DFT results

trigonal Ta$_{2}$HfC$_{3}$ (P$\bar{3}$m1) / DFT-PBE / electronic DOS in a window of about ±0.2 eV centered on the Fermi energy: 0.269 states/eV per atom / G$_{H}$: 214.8 GPa / E$_{Hill}$: 519.1 GPa / elastic tensor component C$_{11}$: 569.8 GPa / elastic tensor component C$_{12}$: 142.3 GPa / elastic tensor component C$_{13}$: 175.8 GPa
rutile CrO2 (P42/mnm), (100) surface, 8.8 Å film / DFT-PBE / electronic DOS in a window of about ±0.2 eV centered on the Fermi energy: 0.360 states/eV per atom / spin polarisation in the vicinity of the Fermi level: 100 % / maximum spin magnetic moment on a single atom: 2.201 μ_B
Ru2CuAl6 (C2/m), (100) surface, 12.5 Å film / DFT-PBEsol / electronic DOS in a window of about ±0.2 eV centered on the Fermi energy: 0.371 states/eV per atom
orthorhombic Ni$_{2}$GeSi (Pmm2), (110) slab, 9.1-Å-thick slab / DFT (LDA) / electronic DOS in a window of about ±0.2 eV centered on the Fermi energy: 0.257 states/eV per atom
tetragonal NiMo (P4/mmm), (110) slab, 7.4-Å-thick slab / DFT-PBE / electronic DOS in a window of about ±0.2 eV centered on the Fermi energy: 1.065 states/eV per atom
CsCl-type RuSc, (110) slab, 6.7-Å-thick slab / DFT-PBEsol / electronic DOS in a window of about ±0.2 eV centered on the Fermi energy: 1.173 states/eV per atom
Pt2STe (R3m) / DFT-PBE / electronic DOS in a window of about ±0.2 eV centered on the Fermi energy: 0.529 states/eV per atom / mean Fermi velocity ⟨v$_{F}$⟩: 6.554 10⁵ m/s
TiNiCu (I4mm) / DFT-PBE / electronic DOS in a window of about ±0.2 eV centered on the Fermi energy: 0.453 states/eV per atom / mean Fermi velocity ⟨v$_{F}$⟩: 3.632 10⁵ m/s
rhombohedral Ti$_{2}$WZrC$_{4}$ (R$\bar{3}$m), (11$\bar{2}$0) slab, 4.7-Å-thick slab / r2SCAN+rVV10 / electronic DOS in a window of about ±0.2 eV centered on the Fermi energy: 0.470 states/eV per atom
Ir$_{3}$Zr, film with its surfaces parallel to the (111) planes, thickness ~9 Å, Cd replacing the outermost Ir atoms / DFT-PBEsol / electronic DOS in a window of about ±0.2 eV centered on the Fermi energy: 0.529 states/eV per atom
Rh, film with its surfaces parallel to the (111) planes, thickness ~9 Å, Co replacing the outermost Rh atoms / revPBE / electronic DOS in a window of about ±0.2 eV centered on the Fermi energy: 1.539 states/eV per atom / spin polarisation in the vicinity of the Fermi level: -30.30 % / maximum spin magnetic moment on a single atom: 2.049 μ_B
PbGeSi4 (P3m1) / DFT-PBE / electronic DOS in a window of about ±0.2 eV centered on the Fermi energy: 0.123 states/eV per atom
trigonal NiPd$_{5}$ (P$\bar{3}$m1), (10$\bar{1}$0) slab, 4.8-Å-thick slab / DFT-PBE / electronic DOS in a window of about ±0.2 eV centered on the Fermi energy: 1.802 states/eV per atom / spin polarisation in the vicinity of the Fermi level: -29.51 % / maximum spin magnetic moment on a single atom: 0.959 μ_B
tetragonal Cu$_{2}$SrGe$_{2}$ (I4/mmm), (100) slab, 6.3-Å-thick slab / DFT-PBEsol (remark: doubtful) / electronic DOS in a window of about ±0.2 eV centered on the Fermi energy: 0.528 states/eV per atom
cubic Al$_{2}$Pd (Fm$\bar{3}$m), (311) slab, 5.3-Å-thick slab / DFT (LDA) / electronic DOS in a window of about ±0.2 eV centered on the Fermi energy: 0.640 states/eV per atom
orthorhombic TiHfGe$_{2}$Si$_{2}$ (F222), (110) slab, 4.3-Å-thick slab / DFT-PBEsol / electronic DOS in a window of about ±0.2 eV centered on the Fermi energy: 0.518 states/eV per atom
Au / revPBE / electronic DOS in a window of about ±0.2 eV centered on the Fermi energy: 0.241 states/eV per atom / mean Fermi velocity ⟨v$_{F}$⟩: 16.31 10⁵ m/s
NiSnSb2 (R3m), (11-20) surface, 4.2 Å film / DFT-PBE / electronic DOS in a window of about ±0.2 eV centered on the Fermi energy: 1.032 states/eV per atom
monoclinic ZrTiTe$_{4}$ (P2/m), 2D sheet, 2L / DFT (LDA) (remark: doubtful: the k-mesh, or the interpolation on it, may be too coarse) / electronic DOS in a window of about ±0.2 eV centered on the Fermi energy: 0.337 states/eV per atom
monoclinic Al$_{2}$NiCo (P2$_{1}$) / optB88-vdW / electronic DOS in a window of about ±0.2 eV centered on the Fermi energy: 0.753 states/eV per atom
orthorhombic NaO$_{2}$ (Pnnm), (010) slab, 8.3-Å-thick slab / DFT-PBEsol / electronic DOS in a window of about ±0.2 eV centered on the Fermi energy: 1.163 states/eV per atom
MoGeSi (Cmmm), (100) surface, 4.6 Å film / DFT-PBE / electronic DOS in a window of about ±0.2 eV centered on the Fermi energy: 0.659 states/eV per atom
orthorhombic NiIrGe$_{2}$ (Pmn2$_{1}$) / DFT-PBE / electronic DOS in a window of about ±0.2 eV centered on the Fermi energy: 0.193 states/eV per atom
monoclinic SnHfSe$_{2}$Te$_{2}$ (Pm), 2D sheet, number of layers: 1 / PBE+D3(BJ) (remark: doubtful) / electronic DOS in a window of about ±0.2 eV centered on the Fermi energy: 0.234 states/eV per atom